Simulation summary

We ran TASK on an N vacancy near the interface of SiO2 on Si3N4 (0.3 Å from interface 2 in a-Si3N4, coordinated by 3 Si) (remark: one site in one model; a metastable level in HSE06; the same calculation in HSE06 missed its lab check) and found that its transition level above valence band of amorphous Si3N4 (+1/0) is 2.96 eV and its transition level above valence band of amorphous Si3N4 (0/-1) is 1.59 eV.